{"compound": "HfSi2(010) (Cmcm)/YSi(001) (Cmcm) interface, lattice match 3", "method": "r²SCAN+rVV10", "W_sep [J/m2]": 2.26, "shortest interatomic distance across the interface [angstrom]": 2.40, "Φ(HfSi2) − Φ(YSi) [eV]": 1.83}
{"compound": "I4/mmm WSi2(001) on I4/mmm MoSi2(001), fit 3", "method": "r²SCAN+rVV10", "W_sep [J/m2]": 3.21, "shortest interatomic distance across the interface [angstrom]": 2.20, "Φ(WSi2) − Φ(MoSi2) [eV]": 0.0112}
{"compound": "P63/mmc Zr(10-11) on Pnma Ca3SiO(110)", "method": "r²SCAN+rVV10", "remark": "this method failed a lab check: work of separation", "W_sep [J/m2]": 1.66}
{"compound": "Au(111) on CaWO4(112) (scheelite structure)", "method": "r²SCAN+rVV10", "remark": "this method failed a lab check: a work of adhesion's change between two substrates", "W_sep [J/m2]": 0.490, "work of adhesion (limited to the metal's work of cohesion) [J/m2]": 0.488, "wetting angle θ [deg]": 127}
{"compound": "F-43m BeS(110) on P63/mmc WSe2(0001), fit 2", "method": "r²SCAN+rVV10", "W_sep [J/m2]": 0.246, "shortest interatomic distance across the interface [angstrom]": 3.47, "interfacial dipole energy [eV]": -0.0116}
{"compound": "BaSe(100) (Fm-3m)/RbLuO2(10-11) (R-3m) interface", "method": "r²SCAN+rVV10", "W_sep [J/m2]": 0.310, "shortest interatomic distance across the interface [angstrom]": 2.69, "interfacial dipole energy [eV]": 2.58}
{"compound": "Li(100) (Im-3m)/Ti3Ge(100) (I-4) interface, lattice match 3", "method": "r²SCAN+rVV10", "W_sep [J/m2]": 1.74, "shortest interatomic distance across the interface [angstrom]": 2.52, "Φ(Li) − Φ(Ti3Ge) [eV]": -1.00}
{"compound": "SnF4(001) (I4/mmm)/Gd3BiO3(100) (C2/m) interface", "method": "r²SCAN+rVV10", "W_sep [J/m2]": 2.07, "shortest interatomic distance across the interface [angstrom]": 2.12, "interfacial dipole energy [eV]": 3.68}
{"compound": "Nb2C(100) (Pnma)/TiN(100) (Fm-3m) interface, lattice match 2", "method": "r²SCAN+rVV10", "W_sep [J/m2]": 2.83, "shortest interatomic distance across the interface [angstrom]": 2.07, "Φ(Nb2C) − Φ(TiN) [eV]": 0.762}
{"compound": "Pt(100) (Fm-3m)/BiTi8O7(010) (Cmmm) interface", "method": "r²SCAN+rVV10", "W_sep [J/m2]": 3.99, "shortest interatomic distance across the interface [angstrom]": 2.39, "Φ(Pt) − Φ(BiTi8O7) [eV]": 2.65}
{"compound": "Im-3m Ta(110) on Fddd Sc2Te3(001)", "method": "r²SCAN+rVV10", "remark": "this method failed a lab check: work of separation", "W_sep [J/m2]": 1.75}
{"compound": "PrHg(110) (Pm-3m)/PrCd(110) (Pm-3m) interface", "method": "r²SCAN+rVV10", "W_sep [J/m2]": 1.95, "shortest interatomic distance across the interface [angstrom]": 3.30, "Φ(PrHg) − Φ(PrCd) [eV]": -0.151}
{"compound": "C2/m NbAs2(10-1) on I4/m Nb21S8(100)", "method": "r²SCAN+rVV10", "W_sep [J/m2]": 2.53, "shortest interatomic distance across the interface [angstrom]": 2.61, "Φ(NbAs2) − Φ(Nb21S8) [eV]": 1.12}
{"compound": "Mo(100) (Im-3m)/Al2O3(01-12) (R-3c) interface", "method": "r²SCAN+rVV10", "remark": "this method failed a lab check: work of separation", "W_sep [J/m2]": 1.98}
{"compound": "P-6m2 WN(0001) on P-3m1 CaMg2Sb2(0001), fit 2", "method": "r²SCAN+rVV10", "remark": "this method failed a lab check: work of separation", "W_sep [J/m2]": 2.28}
{"compound": "Pm-3n Nb3Ge(100) on Pnma Ni2Si(001), fit 3", "method": "r²SCAN+rVV10", "W_sep [J/m2]": 4.58, "shortest interatomic distance across the interface [angstrom]": 2.44, "Φ(Nb3Ge) − Φ(Ni2Si) [eV]": -0.980}
{"compound": "MoO2(10-1) (P21/c)/ZrO2(110) (Fm-3m) interface, lattice match 3", "method": "r²SCAN+rVV10", "remark": "this method failed a lab check: work of separation", "W_sep [J/m2]": 1.63}
{"compound": "PdS(101) (P42/m)/BN(110) (F-43m) interface", "method": "r²SCAN+rVV10", "W_sep [J/m2]": 0.899, "shortest interatomic distance across the interface [angstrom]": 1.99, "interfacial dipole energy [eV]": -0.591}
{"compound": "Dy2O3(110) (Ia-3)/Ga7Te10(01-12) (R32) interface", "method": "r²SCAN+rVV10", "W_sep [J/m2]": 0.955, "shortest interatomic distance across the interface [angstrom]": 1.87, "interfacial dipole energy [eV]": -2.24}
{"compound": "K2HgO2(001) (I4/mmm)/GaAs(110) (F-43m) interface", "method": "r²SCAN+rVV10", "W_sep [J/m2]": 0.185, "shortest interatomic distance across the interface [angstrom]": 3.35, "interfacial dipole energy [eV]": -0.803}
{"compound": "YOF(0001) (R-3m)/BP(110) (F-43m) interface, lattice match 3", "method": "r²SCAN+rVV10", "W_sep [J/m2]": 0.408, "shortest interatomic distance across the interface [angstrom]": 1.48, "interfacial dipole energy [eV]": -1.10}
{"compound": "Th3N4(0001) (R-3m)/SrTiO3(100) (Pm-3m) interface", "method": "r²SCAN+rVV10", "W_sep [J/m2]": 1.40, "shortest interatomic distance across the interface [angstrom]": 1.87, "interfacial dipole energy [eV]": -0.586}
{"compound": "Ti3InN(100) (Pm-3m)/AlAs(110) (F-43m) interface", "method": "r²SCAN+rVV10", "remark": "this method failed a lab check: work of separation", "W_sep [J/m2]": 1.96}
{"compound": "CsPbBr3(010) (Pnma)/BaO(100) (Fm-3m) interface", "method": "r²SCAN+rVV10", "W_sep [J/m2]": 0.552, "shortest interatomic distance across the interface [angstrom]": 2.20, "interfacial dipole energy [eV]": 1.91}